Simulation summary

compound & system & method & remark & result \\
\hline
initially bare Al(100), then modified (added F: 12.6 per nm²) & recoil ejection of Al from the surface, kick along the outward normal to the Al atom, which has 6 Al-F and 2 Al-Al bonds to the surface and lies 1.16 Å below the highest atom, 1.27 nm² cell at 0 K, one trajectory after a recoil of 13.11 eV & r²SCAN molecular dynamics & - & rise of the Al (at 62.16 fs) 3.56 Å; rise of the Al (at 73.31 fs) 4.01 Å; rise of the Al (at 89.49 fs) 4.54 Å; rise of the Al (at 108.47 fs) 5.03 Å; rise of the Al (at 131.36 fs) 5.55 Å \\
a free-standing (010) film of 10 cation layers cut from θ (C2/m) Al2O3 & indexed on a 11.8 × 2.9 × 5.6 Å cell, with 3 H2O taken up on each face per 64 Å² cell & r²SCAN+rVV10 & not checked against measurements; sensitive to the arrangement of H; the k-mesh can miss a band edge & ionisation energy (mean of both faces) 7.40 eV; electron affinity (mean of both faces) 2.38 eV; calculated band gap (counting any surface states) 5.02 eV \\
hydroxylated (001)-oriented monoclinic HfO2 surface with 7.6 × 10¹⁴ bridging OH/cm² & band of the antisymmetric Hf-O stretch of O bonded to three Hf (the 3rd highest in wavenumber of 3 such; one mode per cell) at the reacting site before the step O-H* + (O)2HfCl2* → (O)3HfCl* + HCl (earlier: HfCl4 binds at O-H and loses Cl as HCl, then the grafted group loses Cl as HCl to another O-H; one surface proton had also moved), slab model with a cell area of 1.1 nm² & r²SCAN+rVV10 & not checked against measurements; less sure, as it couples to atoms that were held & infrared intensity (per cell, field normal to the surface) 1.2 km/mol \\
aqueous oxidation of the Si-Si bond of Si(NH2)3-SiH3 (a cluster model of silicon-rich nitride) by H2O2 & stepwise oxidation mechanism, 3 additional explicit waters, etchant concentration 1 mol/L & ωB97M-V/C-PCM//B3LYP-D4 & this method missed its lab check; the change with temperature is unreliable & log10 of the Eyring rate per bond in s⁻¹ (80 °C, 1 mol/L of etchant) 3.5 \\